Simulation summary

DFT (PBEsol) run on AuTe₂Cl (space group #8) finished: computed band gap = 0.00 eV
HSE06 hybrid DFT run on Sr₄BiTe₂Br (space group #139) finished: computed smallest direct gap = 1.666 eV
vdW-DF-cx run on MnAu₅Cu (space group #123), neutral C in an interstitial position, supercell size: 28 atoms finished: density of states within about 0.4 eV of the Fermi level = 0.372 states/eV per atom, spin polarisation near the Fermi level = -18.70 %, net spin moment of the cell = 16.52 μB, largest spin moment on one atom = 4.101 μB
DFT (PBEsol) run on (110)-oriented Ca₃FeN₃ surface (space group #63), d_slab = 12.8 Å finished: surface energy = 1.39 J/m²
HSE06 hybrid DFT run on Sc₃PdGa₅ (space group #189) finished: density of states within about 0.4 eV of the Fermi level = 0.211 states/eV per atom, shear modulus (Hill average) = 74.34 GPa, Young's modulus (Hill average) = 180.4 GPa, elastic constant C11 = 192.1 GPa, elastic constant C12 = 54.46 GPa, elastic constant C13 = 65.61 GPa
DFT (PBEsol) run on CaNiSb2 (space group P4/nmm), (100) surface, 4.3 Å film finished: work function = 4.24 eV
HSE06+D3 run on Zr₂S₃OI₄ (space group #1) finished: computed band gap = 2.61 eV
SevenNet-0 (machine-learned potential) run on Hf3Ni2Ge3 (space group Cmcm) finished: formation energy = -0.74 eV per atom
HSE06 hybrid DFT run on Pb₇S₅SeTe (space group #8), neutral Se antisite on the S site (site 3 of 5), supercell size: 42 atoms finished: mean outward shift of the defect site's first shell of neighbours = 0.058 Å, largest shift of a host atom = 0.059 Å
r2SCAN meta-GGA run on Ti₃IrRh₂ (space group #123), substitutional Mn impurity at the Ti site (next to 4 Ir, 4 Rh and 4 Ti), 1 in every 12 substituted finished: substitution energy = 0.40 eV
DFT (PBEsol) run on (010)-oriented CaLaAgTe₃ surface (space group #11), d_slab = 6.5 Å finished: ionization energy = 4.57 eV
HSE06 hybrid DFT run on layered perovskite SRO214 (space group #139) finished: density of states within about 0.4 eV of the Fermi level = 0.366 states/eV per atom
r2SCAN meta-GGA run on ScAlN₂ (space group #99), neutral Al vacancy defect (site 2 of 3), 48-atom cell, μi = μi(pure element) finished: formation energy = 7.99 eV
vdW-DF2 run on AgCu₂ (space group #8) finished: density of states within about 0.4 eV of the Fermi level = 0.289 states/eV per atom
r2SCAN meta-GGA run on SrLa₃Rh₈ (space group #160), neutral Sr antisite on the La site (next to 1 La, 12 Rh and 3 Sr), 36-atom cell, μi = μi(pure element) finished: formation energy = 1.27 eV
r2SCAN meta-GGA run on Nb₂In (space group #139), neutral In antisite on the Nb site, supercell size: 27 atoms (remark: doubtful: the result may have an error that comes from the set-up or the analysis) finished: mean outward shift of the defect site's first shell of neighbours = 0.018 Å
PET-OMAD-S (machine-learned potential) run on In₆GaSnP₆ (space group #146), long dopant–dopant distance finished: interaction energy of the pair (negative for attraction) = -0.176 eV
DD-RSH-CAM run on alpha-Ga2O3 (space group R-3c), W substituting for Ga, 1 in 16 finished: computed widest gap near the Fermi level = 3.776 eV, computed gap between filled and empty levels = 2.088 eV, net spin moment of the cell = 3 μB, largest spin moment on one atom = 1.726 μB; vs measured: undoped Ga2O3 (α, corundum, R-3c): band gap 5.1 eV
r2SCAN meta-GGA run on CsLa₂CuSe₄ (space group #63), neutral Cs vacancy defect, supercell size: 32 atoms finished: mean outward shift of the defect site's first shell of neighbours = 0.030 Å, largest shift of a host atom = 0.154 Å
HSE06 hybrid DFT run on ZrTaIr2Si2 (space group P21/m), Al substituting for Si (9-fold site), 1 in 8 finished: density of states within about 0.4 eV of the Fermi level = 0.371 states/eV per atom
r2SCAN+SOC run on (001)-oriented NbW₆Mo₅ surface (space group #71), d_slab = 20.1 Å (remark: doubtful) finished: density of states within about 0.2 eV of the Fermi level = 0.571 states/eV per atom
PET-OMAD-S+D3(BJ) (machine-learned potential) run on Al₄SnSiSe₂ (space group #82) finished: shear modulus (Hill average) = 25.23 GPa, Young's modulus (Hill average) = 66.19 GPa, highest zone-centre vibration of the computed cell = 438.3 cm⁻¹, energy of mixing from Al2SiSe and Al2SnSe in the I-42d structure = 11.14 meV/atom, Poisson's ratio (Hill average) = 0.312, longitudinal speed of sound in a polycrystal = 5.103 km/s
r2SCAN+rVV10 run on Pt₄NiAlCo₄ (space group #65) (remark: doubtful: the cell and its end members may not have kept one structure) finished: energy of mixing from Pt4NiAl5 and Pt4NiCo5 in the Cmmm structure = -5.295 meV/atom
SevenNet-0 (machine-learned potential) run on InAl₈ (space group #139) finished: volume = 17.7 Å³ per atom